According to rev-vdW-DF2//r2SCAN+rVV10, the reaction [C2H3O2]* + Hf(NMe2)4 → NMe2* + [C2H3O2]Hf(NMe2)3 (Hf(NMe2)4 = tetrakis(dimethylamido)hafnium) at a full inhibitor layer of acetic acid (bound by AcOH + OH* → C2H3O2* + H2O; 3.4 per nm²), less one molecule per cell, on amorphous SiO2 surface with an OH density of 4.1 nm⁻² (1.45 nm² cell) (remark: not checked against measurements; one patch of a glass that a learned potential made; the slab has a lower form) has a ΔE_r for forming the adsorbed products from the non-interacting reactants of -1.38 eV and an E(separated products) − E(separated reactants) of -0.58 eV. According to optB88-vdW//rev-vdW-DF2, CH3C(O)2CHC(CH3)O* dissociation to acac* and O* on Mo(111) (acac: acetylacetonate) (remark: not checked against measurements) has a reaction energy with each species adsorbed separately of -0.72 eV. At the RPBE//rev-vdW-DF2 level, metal–ligand bond cleavage on Rh(111) (Rh(cyclo[C(CHCH3)CHCHCHCH])(chd)* → Rh(chd)* + cyclo[C(CHCH3)CHCHCHCH]*) (chd: 1,3-cyclohexadiene) (remark: this method puts whole depositions too far uphill) shows a reaction energy with each species adsorbed separately of -1.04 eV. According to r2SCAN+rVV10, the reaction [C6H6N]H* + HfCl4 → [C6H6N]HfCl3* + HCl at a full inhibitor layer of aniline (bound by aniline → aniline*; 1.8 per nm²) on bare Pt(111) (1.67 nm² cell) (remark: not checked against measurements) has an E(separated products) − E(separated reactants) of 0.85 eV. At the RPBE//r2SCAN+rVV10 level, the reaction N-H* + N-Si(SiCl3)Cl2* → (N)2Si(SiCl3)Cl* + HCl (later ligand exchange; following N-H* + Si2Cl6 → N-Si(SiCl3)Cl2* + HCl; the grafted Si is bonded to one NH of the surface; SiCl3 = trichlorosilyl) on β-Si3N4(0001) with 6.0 NH2 and 6.0 NH per nm² (1.50 nm² cell) (remark: not checked against measurements; may be largely strain; other bonds change too) shows a ΔE to the non-interacting products (reaction energy) of 1.44 eV, a reaction energy, final state = products on the surface before desorption of 0.97 eV and a desorption energy E_des (gaseous product) of 0.47 eV. At the optB88-vdW//r2SCAN+rVV10 level, the reaction AlMe2(OiPr) → AlC4H10O* + CH3* (AlMe2(OiPr) = isopropoxodimethylaluminium) at a full inhibitor layer of acetylacetone (enol) (bound by Hacac → C5H7O2* + ½ H2; 2.7 per nm²) on bare W(110) slab (1.48 nm² cell) (remark: not checked against measurements) shows a ΔE_r for forming the adsorbed products from the non-interacting reactants of 0.03 eV. At the optB88-vdW//r2SCAN+rVV10 level, the reaction C4H7O2* + H* → nPrCOOH at a full inhibitor layer of butanoic acid (bound by nPrCOOH + OH* → C4H7O2* + H2O; 4.5 per nm²) on amorphous Al2O3 surface with an OH density of 7.2 nm⁻² (1.11 nm² cell) (remark: r2SCAN+rVV10 missed its lab check on layers' densities and losses; one patch of a glass that a learned potential made; other bonds change too; the slab has a lower form) shows an energy change of reaction, with the gaseous product released from the surface of 2.66 eV and a desorption energy E_des of the gas-phase product of 1.67 eV. According to r2SCAN+rVV10//rev-vdW-DF2, the reaction SiF2CH3* → CH3* + SiF2* on Ru(0001) (remark: not checked against measurements) has a reaction energy with each species adsorbed separately of -0.35 eV. At the rev-vdW-DF2//r2SCAN+rVV10 level, the reaction H* + H* → H2(g) (recombinative desorption) at the two atoms of one dimer (Ga-H and As-H) on otherwise clean GaAs(001)-c(4×4)α (the dimer is the middle one of its block, 1.28 nm² cell) (remark: not checked against measurements; the surface rearranged as it relaxed) shows a ΔE to the non-interacting products (reaction energy) of -0.12 eV, a reaction energy, final state = products on the surface before desorption of -0.17 eV and a desorption energy E_des (gaseous product) of 0.05 eV. According to optB88-vdW//r2SCAN+rVV10, the reaction [C5H7O2]* + Ru(tmm)(CO)3 → [C5H7O2]Ru(tmm)(CO)2* + CO (Ru(tmm)(CO)3 = tricarbonyl(trimethylenemethane)ruthenium) at a full inhibitor layer of acetylacetone (enol) (bound by Hacac → C5H7O2* + ½ H2; 2.7 per nm²) on bare Co(0001) (1.47 nm² cell) (remark: not checked against measurements) has a ΔE_r for forming the adsorbed products from the non-interacting reactants of 0.96 eV. At the optB88-vdW//rev-vdW-DF2 level, the reaction Al(CH3CH(CH3)O)I* → AlI* + CH3CH(CH3)O* on Al-terminated Al3Ti(110) (remark: this method puts whole depositions too far uphill) shows a reaction energy with each species adsorbed separately of 0.56 eV. At the rev-vdW-DF2 level, the conversion of adsorbed CHCHCHCHC(C)O and adsorbed oxygen into adsorbed CCHCHCHC(C)O and adsorbed OH on Ir(211) (remark: not checked against measurements) shows a reaction energy with each species adsorbed separately of 0.13 eV. According to r2SCAN+rVV10, the reaction H* + H* → H2(g) (recombinative desorption; both atoms leave one Si atom) with both atoms from the first of two neighbouring top atoms that aren't dimerised (SiH-H and SiH-H) on H-terminated Si(001)-(2×1) under −1.5% in-plane strain (2.29 nm² cell) (remark: not checked against measurements) has a ΔE to the non-interacting products (reaction energy) of 1.69 eV, a reaction energy, final state = products on the surface before desorption of 1.65 eV and a desorption energy E_des (gaseous product) of 0.04 eV. According to RPBE//rev-vdW-DF2, the reaction SiI* → I* + Si* on Si/Ti-terminated C54-TiSi2(131) (axes a < b < c) (remark: not checked against measurements; the surface itself rearranges) has a reaction energy with each species adsorbed separately of -1.31 eV. At the r2SCAN+rVV10//rev-vdW-DF2 level, the reaction Si2H6* + I* → SiH3SiH2* + HI* on Si-terminated Mo3Si(110) (remark: not checked against measurements; an adsorbate has partly split) shows a reaction energy with each species adsorbed separately of 0.57 eV. According to r2SCAN+rVV10, the reaction [C4H7O]* + Ru(tmm)(CO)3 → [C4H7O]Ru(tmm)(CO)2* + CO (Ru(tmm)(CO)3 = tricarbonyl(trimethylenemethane)ruthenium) at a full inhibitor layer of butanal (bound by butanal → C4H7O* + ½ H2; 5.6 per nm²) on clean (100) surface of TiN (1.78 nm² cell) (remark: not checked against measurements) has a ΔE_r for forming the adsorbed products from the non-interacting reactants of 2.06 eV.